| formula | symmetry | system | method | result | experimental value |
|---|---|---|---|---|---|
| chromium monoantimonide (CrSb) | P6$_{3}$/mmc, hexagonal | starting prototype: wurtzite | r2SCAN | average DOS within approximately ±0.4 eV of the Fermi level 0.436 states/eV per atom; spin polarisation near the Fermi level 60.25 %; largest single-site spin moment (m$_{max}$) 3.460 Bohr magnetons | CrSb (hexagonal, P63/mmc): ordered moment 2.7 μB (for Cr, neutron diffraction) |
| ZrAuPb$_{2}$ | P4/nmm, tetragonal | - | PET-MAD-S 1.6 (machine-learned potential) | elastic stiffness constant C$_{44}$ 17.37 GPa | - |
| TaSiC$_{2}$ | P6$_{3}$mc, hexagonal | - | PET-OMAD-S (machine-learned potential) | elastic stiffness constant C$_{44}$ 54.77 GPa; ν$_{VRH}$ 0.312; speed of sound (longitudinal, polycrystalline) 6.346 km/s; polycrystalline transverse sound velocity 3.318 km/s; Θ$_{D}$ (elastic) 479.8 K | - |
| CuCd4As3 | P-6m2 | - | LDA | average DOS within approximately ±0.2 eV of the Fermi level 0.336 states/eV per atom | - |
| CoNiCuAl | P4mm, tetragonal | at the lattice parameters of PtNiCuAl | PBEsol | mean distance to the closest neighbouring atom 2.503 Å; average Co-site bond length (14 nearest neighbors) 2.685 Å | - |
| Ag3Cu2PdSn2 | R3m | - | PBEsol | atomic volume 16.5 Å^3/atom | - |
| PdRuGeSi | Pmn2$_{1}$, orthorhombic | - | PET-OMat-S (machine-learned potential) | bulk modulus 168 GPa | - |
| Eu$_{3}$GaO | Pm$\bar{3}$m, cubic | uniaxial strain ε = +3% along [111] | SevenNet-0 (machine-learned potential) | ΔE vs. the undeformed cell 4.034 meV atom⁻¹; stress along the uniaxial loading direction (positive for tension) 1.765 GPa | - |
| ZrSiC$_{2}$ | P3m1, trigonal | biaxially strained by +1% in the (0001) plane | LDA | ΔE vs. the undeformed cell 2.591 meV atom⁻¹; average in-plane stress (tensile positive) 3.182 GPa | - |
| CuPt-ordered InGaAs$_{2}$ | R3m, rhombohedral | - | PBE | polycrystalline transverse sound velocity 2.419 km/s; Θ$_{D}$ (elastic) 267.9 K | - |
| WRuIrCo | Pmmm, orthorhombic | +1.5% [100] uniaxial strain, lateral dimensions fixed | PBEsol | average DOS within approximately ±0.2 eV of the Fermi level 0.544 states/eV per atom; ⟨v$_{F}$⟩ 4.593 10⁵ m/s; ΔE vs. the undeformed cell 4.686 meV atom⁻¹; stress along the uniaxial loading direction (positive for tension) 7.635 GPa | - |
| Hg$_{4}$ZnS$_{5}$ | R3m, rhombohedral | -2.4% (10$\bar{1}$0) biaxial strain, out-of-plane dimension fixed | PBE | ΔE vs. the undeformed cell 11.83 meV atom⁻¹; average in-plane stress (tensile positive) -3.254 GPa | - |
| NbZr2O6 | I4/mmm | +3.6% biaxial strain in the (110) plane, other dimensions held | LAK | theoretical E$_{g}$ 0.00 eV | - |
| YScTa2O8 | P2 | - | PBEsol | atomic volume 12.1 Å^3/atom | - |
| Cs$_{2}$LiGaCl$_{6}$ | Fm$\bar{3}$m, cubic | under 4 GPa pressure | PBE0 | theoretical E$_{g}$ 4.89 eV | - |
| Zr$_{5}$CN$_{4}$ | R$\bar{3}$m, rhombohedral | - | PBE | atomic volume 12.3 Å^3/atom | - |